DFT results

compound, symmetry, theory, remark, enthalpy of formation [eV atom⁻¹]
Mg3ZnSeTe3, Cm, r²SCAN, -, -1.0
Pb3HgSTe3, Amm2, r²SCAN, -, -0.4
Sn4Te3S2Se3, Cm, LDA, -, -0.3
Zr3Zn, I4/mmm, HSE, -, -0.1
LiScNiSn, F-43m, MACE-MPA-0+D3(BJ) (machine-learned potential), -, -0.7
Al8P7As, F-43m, r2SCAN+D4, -, -0.7
Pb6S2Se3Te, P2/m, GGA-PBEsol, -, -0.5
BaSrLaCa3, I4/mmm, AM05, doubtful: it includes the strain energy of another functional's geometry, 0.1
CsNa2BN2, I4/mmm, GGA-PBEsol, -, -0.5
In2Ga3Sb5, I-4m2, GGA-PBEsol, -, -0.1
Hg2Ge2P3As, C2, GGA-PBEsol, -, 0.0
Ti2Al2CN, Imm2, r²SCAN, -, -0.7
Cu3CeBi2, P-3m1, LDA, -, 0.0
NaTlS5, Cm, SCAN, doubtful: it includes the strain energy of another functional's geometry, -0.4
LaTaAs, P4/nmm, GGA-PBEsol, -, -0.8
CaMg2Pd3, P4/mmm, GGA-PBEsol, -, -0.6
MoV3C4, Pmm2, r²SCAN, -, 0.1
NaLiZnO2, P3m1, RPA@r2SCAN, -, -1.8
Y2ScAlO6, R-3, r²SCAN, -, -3.7
La2Cu2GeAl, P-6m2, r²SCAN, -, -0.5
Pb4Se2STe, Cmmm, SevenNet-l3i5 (machine-learned potential), -, -0.5
NbPt4, I4/m, HSE, -, -0.6
Cd2MgS2Te, Imm2, TPSS, -, -0.8
YNbN2, P63/mmc, TPSS, doubtful: it includes the strain energy of another functional's geometry, -1.6